First-principles data

compound & symmetry & case & method & Q_Bader(Ce), q = +1 [e] \\
\hline
α-germanium selenide & No. 62 & Ge-site Ce & r²SCAN+rVV10 & 1.75 \\